Computed values

Pca2_1 HfO$_2$ (101) slab in vacuum (6 cation layers), polar axis c, bare
functional: r²SCAN+rVV10
remark: not checked against measurements; it may have no barrier to the lower form; only metastable
interplanar spacing of cation planes 1 and 2, indexed from the surface the polarization points toward: 1.807 Å
interplanar spacing of cation planes 2 and 3, indexed from the surface the polarization points toward: 1.742 Å
interplanar spacing of cation planes 3 and 4, indexed from the surface the polarization points toward: 1.749 Å
interplanar spacing of cation planes 4 and 5, indexed from the surface the polarization points toward: 1.975 Å
interplanar spacing of cation planes 5 and 6, indexed from the surface the polarization points toward: 1.593 Å

a free-standing (011) film of 3 cation layers cut from monoclinic (P21/c) Hf0.5Zr0.5O2, Hf and Zr in alternate planes, bare
functional: r²SCAN+rVV10
remark: not checked against measurements
d_1,2 (cation layers numbered from the higher-E$_{vac}$ surface): 1.438 Å
d_2,3 (cation layers numbered from the higher-E$_{vac}$ surface): 2.034 Å

free-standing (011) slab of nonpolar orthorhombic (Pbcn) ZrO$_2$ with 8 cation layers, indexed on a 5.0 × 5.6 × 5.2 Å cell, bare
functional: r²SCAN+rVV10
remark: not checked against measurements; the Pbcn crystal isn't quite a minimum; the film left that phase as it relaxed, and what it became depends on the search
out-of-plane distance between metal-ion layers 1 and 2, numbered from each free surface and averaged over the two: 1.474 Å
out-of-plane distance between metal-ion layers 2 and 3, numbered from each free surface and averaged over the two: 1.952 Å
out-of-plane distance between metal-ion layers 3 and 4, numbered from each free surface and averaged over the two: 1.817 Å
out-of-plane distance between metal-ion layers 4 and 5, numbered from each free surface and averaged over the two: 1.728 Å

substrate-free film of 3 cation planes cut parallel to (110) from a halite-type GaN crystal (Fm-3m), bare
functional: r²SCAN+rVV10
remark: not checked against measurements
out-of-plane distance between metal-ion layers 1 and 2, numbered from each free surface and averaged over the two: 1.447 Å